DFT results

Calculations on Al(N(CH3)2)(CH3)2 adsorbed on Mo(111) with r2SCAN+rVV10//rev-vdW-DF2 (remark: the same calculation in rev-vdW-DF2 missed its lab check on binding energies) yield a G_ads (harmonic), 10 Pa, 200 °C of -2.59 eV, a G_ads (harmonic), 10 Pa, 300 °C of -2.28 eV and a G_ads (harmonic), 10 Pa, 400 °C of -1.97 eV.
Calculations on SiI3CH2CHCH2 adsorbed on Si-terminated IrSi(011) (axes b < a < c) with rev-vdW-DF2 (remark: this method missed its lab check on binding energies) yield a G_ads (harmonic), 10 Pa, 200 °C of 0.01 eV, a G_ads (harmonic), 10 Pa, 300 °C of 0.34 eV and a G_ads (harmonic), 10 Pa, 400 °C of 0.67 eV.
Calculations on H2O adsorbed on N/Ti-terminated TiN(100) with r2SCAN+rVV10//rev-vdW-DF2 (remark: the same calculation in rev-vdW-DF2 missed its lab check on binding energies) yield a G_ads (harmonic), 10 Pa, 200 °C of 0.39 eV, a G_ads (harmonic), 10 Pa, 300 °C of 0.60 eV and a G_ads (harmonic), 10 Pa, 400 °C of 0.81 eV.
Calculations on adsorbed O₂ on silicon-terminated MoSi₂(10-11) (hexagonal polymorph) with rev-vdW-DF2 (remark: this method missed its lab check on binding energies) yield a G_ads (harmonic), 10 Pa, 200 °C of -1.65 eV, a G_ads (harmonic), 10 Pa, 300 °C of -1.40 eV and a G_ads (harmonic), 10 Pa, 400 °C of -1.16 eV.